Calculated properties

[SOGGA11] Al2CuIr (P-6m2, no. 187), in the unit cell of NiCuAl2 (remark: doubtful): average electron speed at the Fermi level = 5.040 10⁵ m/s
[HISS] AlCa3 (P4/mmm, no. 123), in the unit cell of Ca3Mg: average electron speed at the Fermi level = 2.814 10⁵ m/s
[rMS-RPBEl] Ag3Pt (Pm-3m, no. 221): average electron speed at the Fermi level = 8.225 10⁵ m/s
[r2SCAN] AgPd3 (Pm-3m, no. 221), -1.5% (001) biaxial strain (remark: doubtful): average electron speed at the Fermi level = 3.110 10⁵ m/s
[PBEsol] Ir3Co (Pm-3m) (remark: doubtful): average electron speed at the Fermi level = 3.843 10⁵ m/s
[SCAN] Pd2PtZn (P4/mmm, no. 123) (remark: doubtful): average electron speed at the Fermi level = 3.745 10⁵ m/s
[r2SCAN] GeSb (Fm-3m), on the lattice of AuSb (remark: doubtful): average electron speed at the Fermi level = 15.25 10⁵ m/s
[PBEsol+SOC] ZnCuPtBa (R3m, no. 160) (remark: doubtful): average electron speed at the Fermi level = 4.507 10⁵ m/s
[LDA] Co2ZrLa (P4/mmm, no. 123) (remark: doubtful): average electron speed at the Fermi level = 2.694 10⁵ m/s
[LDA] GeTe2 (P-3m1) (remark: doubtful): average electron speed at the Fermi level = 10.20 10⁵ m/s
[PBEsol] Si2Al (P4/mmm, no. 123), in the unit cell of Ga2Al (remark: doubtful): average electron speed at the Fermi level = 10.90 10⁵ m/s
[PBEsol] Sn2CaSb (P4/mmm, no. 123) (remark: doubtful): average electron speed at the Fermi level = 6.988 10⁵ m/s
[PBEsol] AgZnSr (P-6m2, no. 187), in the unit cell of SrAuAg (remark: doubtful): average electron speed at the Fermi level = 5.688 10⁵ m/s, ρλ along the c-axis = 21.41 10⁻¹⁶ Ω m²
[HSEsol] Au2CuSn (Pm) (remark: doubtful): average electron speed at the Fermi level = 9.858 10⁵ m/s
[r2SCAN] RhPdYMg (F-43m, no. 216), in the unit cell of MgYPdAu: average electron speed at the Fermi level = 4.854 10⁵ m/s
[r2SCAN+rVV10] PdPt2Ir (P4/mmm, no. 123), in the unit cell of CoPt2Pd: average electron speed at the Fermi level = 3.226 10⁵ m/s
[HISS] SnPtPd2 (P4/mmm, no. 123), biaxially strained by -4.5% in the (001) plane, cell otherwise fixed: average electron speed at the Fermi level = 3.571 10⁵ m/s, E_strain = 102.3 meV per atom, ⟨σ_∥⟩ (tension positive) = -26.10 GPa
[PBEsol] AgMgSn (I4mm), on the lattice of AgInSn (remark: doubtful): average electron speed at the Fermi level = 10.08 10⁵ m/s
[r2SCAN] TeS (P63/mmc, no. 194) (remark: doubtful): average electron speed at the Fermi level = 6.642 10⁵ m/s
[BEEF-vdW] Nb2Ag (I4/mmm) (remark: doubtful): average electron speed at the Fermi level = 4.882 10⁵ m/s
[HISS] MgScPdSn (F-43m) (remark: doubtful): average electron speed at the Fermi level = 6.455 10⁵ m/s
[r2SCAN+SOC] InNb3 (P4/mmm, no. 123) (remark: doubtful): average electron speed at the Fermi level = 3.211 10⁵ m/s
[PBEsol] IrTaGe (P-6m2, no. 187) (remark: doubtful): average electron speed at the Fermi level = 4.761 10⁵ m/s
[LDA (VWN)] MgNb2Sc (P4/mmm, no. 123): average electron speed at the Fermi level = 2.683 10⁵ m/s